DFT results

C4 Si1 Ti6 V1 (P-6m2, #187) by WC → calculated band gap 0.0 eV
Sn4GeSi3 (Pm), -3% uniaxial strain along [010], other dimensions held by PBE → average nearest-neighbor distance 2.544 Å, shortest Si–neighbor distance in the first coordination shell 2.425 Å, longest Si bond length in the first coordination shell 2.719 Å
HfZrTaS6 (hafnium zirconium tantalum sulfide), 2D slab, +0.75% in-plane biaxial strain by PBE → calculated band gap 0.0 eV
Ti2CdSi (titanium cadmium silicide) (Imma, #74) by PBEsol → calculated band gap 0.0 eV
WSeTe, sheet by r2SCAN → lattice parameter a 3.433 Å, b lattice parameter 5.924 Å, average nearest-neighbor distance 2.596 Å, distance between the outermost atomic planes 3.750 Å, shortest W–neighbor distance in the first coordination shell 2.532 Å, longest W bond length in the first coordination shell 2.725 Å
alpha-PbF2 (Pnma, #62), (010) in-plane biaxial strain of +1%, no out-of-plane cell relaxation by SevenNet-0 (machine-learned potential) → strain-induced change in total energy 0.851 meV/atom, average in-plane normal stress (+ tensile, − compressive) 0.783 GPa
hcp Hf (P63/mmc, #194) by PBEsol → lattice parameter a 3.166 Å, c 5.005 Å, theoretical density 13.64 g cm⁻³, average nearest-neighbor distance 3.099 Å; vs experiment: a = 3.2, c = 5.08 Å (hcp, 298 K), density 13.28 g/cm³ (hexagonal, 293 K)
L12 Pt3Ag, (110) in-plane biaxial strain of +1.5% by LDA (remark: without LO-TO splitting) → ω_max(Γ) 216 cm⁻¹
As1 Br1 Ca1 Cd1 (Pmm2, #25) by PET-OMAD-S (machine-learned potential) → average volume per atom 34 A^3/atom
Ga2AlAs3 (P3m1), -1% uniaxial strain along [11-20] by PBEsol → lowest ω_opt(Γ) (< 0 if imaginary) 53.22 cm⁻¹
W-Ni compound WNi (P4/mmm, #123), (001) in-plane biaxial strain of -2.4% by PBEsol → lattice parameter a 2.588 Å, c 3.808 Å, theoretical density 15.79 g cm⁻³, average nearest-neighbor distance 2.588 Å, shortest W–neighbor distance in the first coordination shell 2.588 Å, longest W bond length in the first coordination shell 2.641 Å
CdZnS2 (cadmium zinc sulfide) (P3m1, #156), (0001) in-plane biaxial strain of +4.5%, no out-of-plane cell relaxation by PBE → calculated band gap 1.1 eV